a-Sn11.1Ge10In7.9Ga6.8O64.2 by r²SCAN (remark: a learned potential made the glass) => static dielectric constant 12.3
a-Zr19.9Hf15.6O51.6N12.9 by r²SCAN+rVV10 (remark: a learned potential made the glass) => mass density ρ_m 7.502 g/cm3, elastic modulus 152 GPa, average coordination number of the cations 6.34, mean nearest-neighbour bond distance 2.143 Å, formation energy per atom -3.26 eV atom⁻¹
amorphous indium zinc gallium oxide (In0.65Zn0.27Ga0.08O1.365) by r²SCAN with HSE06's shift (remark: a learned potential made the glass) => n (λ = 633 nm) 2.138
a-Y17Si14.1Zr5.1O63.8 by r²SCAN with HSE06's shift (remark: a learned potential made the glass) => computed optical gap E_opt from Tauc extrapolation 5.78 eV, n (λ = 633 nm) 1.833
a-La23Al12.6Sr7.8O47.6N9.1 by r²SCAN+rVV10 (remark: a learned potential made the glass) => mass density ρ_m 5.187 g/cm3, elastic modulus 76.9 GPa, average coordination number of the cations 5.50, mean nearest-neighbour bond distance 2.352 Å, formation energy per atom -3.09 eV atom⁻¹
a-Hf30Si3.3O66.7 by r²SCAN with HSE06's shift (remark: a learned potential made the glass) => computed optical gap E_opt from Tauc extrapolation 5.64 eV, n (λ = 633 nm) 2.034
amorphous Si78B22 oxynitride with 45% N by r²SCAN (remark: a learned potential made the glass) => static dielectric constant 5.60
amorphous In14Te67Se19 by r²SCAN with HSE06's shift (remark: a learned potential made the glass) => n (λ = 1550 nm) 4.274
a-Si25.3Al14.9O33.5N26.3 by r²SCAN with HSE06's shift (remark: a learned potential made the glass) => computed optical gap E_opt from Tauc extrapolation 5.16 eV, n (λ = 633 nm) 1.785
a-Zn14.5Ti1.9Te21.8O61.8 by r²SCAN+rVV10 (remark: a learned potential made the glass) => mass density ρ_m 5.429 g/cm3, elastic modulus 53.2 GPa, average coordination number of the cations 4.19, mean nearest-neighbour bond distance 1.962 Å, formation energy per atom -1.38 eV atom⁻¹
amorphous Si65Ba35 oxynitride with 54% N by r²SCAN (remark: a learned potential made the glass) => static dielectric constant 11.6
a-Hf25.1Y8Si4.9O41.5N20.4 by r²SCAN+rVV10 (remark: a learned potential made the glass) => mass density ρ_m 7.926 g/cm3, elastic modulus 135 GPa, average coordination number of the cations 5.66, mean nearest-neighbour bond distance 2.127 Å, formation energy per atom -2.96 eV atom⁻¹
amorphous germanium-arsenic-selenium (11 at.% Ge, 13 at.% As and 76 at.% Se) by r²SCAN with HSE06's shift (remark: a learned potential made the glass; this method failed a lab check: Tauc gap, between like materials) => computed optical gap E_opt from Tauc extrapolation 1.73 eV
amorphous B59Al21Si20 oxide by r²SCAN with HSE06's shift (remark: a learned potential made the glass) => computed optical gap E_opt from Tauc extrapolation 7.37 eV, n (λ = 633 nm) 1.480
a-Ta3.6Te29.1O67.3 by r²SCAN+rVV10 (remark: a learned potential made the glass) => mass density ρ_m 5.849 g/cm3, elastic modulus 50.2 GPa, average coordination number of the cations 4.25, mean nearest-neighbour bond distance 1.965 Å, formation energy per atom -1.33 eV atom⁻¹
amorphous gallium-arsenic-sulfur (19 at.% Ga, 10 at.% As and 71 at.% S) by r²SCAN with HSE06's shift (remark: a learned potential made the glass) => n (λ = 1550 nm) 2.283
amorphous indium-germanium-antimony-selenium (16 at.% In, 25 at.% Ge, 20 at.% Sb and 39 at.% Se) by r²SCAN with HSE06's shift (remark: a learned potential made the glass) => n (λ = 1550 nm) 4.313
amorphous Zr43Ti38Nb19 oxide by r²SCAN (remark: a learned potential made the glass) => static dielectric constant 25.7
cobalt-iron-niobium-boron metallic glass (41 at.% Co, 17 at.% Fe, 15 at.% Nb and 27 at.% B) by r²SCAN (remark: a learned potential made the glass) => mass density ρ_m 7.959 g/cm3, average coordination number Z 11.8, mean nearest-neighbour bond distance 2.458 Å, formation energy per atom -0.0825 eV atom⁻¹
amorphous Al72Zn12B11Ba5 oxide by r²SCAN (remark: a learned potential made the glass) => static dielectric constant 9.50
a-Al26La14O60 by r²SCAN (remark: a learned potential made the glass) => static dielectric constant 15.9
amorphous Ge27Sb24Se49 by r²SCAN+rVV10 (remark: a learned potential made the glass) => mass density ρ_m 5.016 g/cm3, elastic modulus 26.0 GPa, average coordination number Z 2.85, mean nearest-neighbour bond distance 2.558 Å, formation energy per atom -0.115 eV atom⁻¹
a-Al30.8Si7.7O61.5 by r²SCAN with HSE06's shift (remark: a learned potential made the glass) => computed optical gap E_opt from Tauc extrapolation 5.85 eV, n (λ = 633 nm) 1.645
amorphous germanium-arsenic-tellurium (40 at.% Ge, 22 at.% As and 38 at.% Te) by r²SCAN (remark: a learned potential made the glass) => static dielectric constant 27.3